Simulation summary

When Zn2InAl3O8 in R-3m is calculated with HSE06, the theoretical band gap is 4.6 eV. When cubic Ni-Ta compound NiTa2 in Fm-3m, #225 (+0.8% uniaxial strain along [001]) is calculated with WC, the theoretical band gap is 0.0 eV. In the lab, unstrained NiTa2 (C16, I4/mcm) shows a band gap of 0 eV (a metal, no gap). When In2GaAlN4 in P3m1 (P3m1 order with 40% unlike pairs) is calculated with PBE, the theoretical band gap is 0.5 eV. We ran HSE06@PBE on a nanosheet of Sb4Se3Te3 (+1.5% biaxial strain in its plane) and found that its theoretical band gap is 0.5 eV.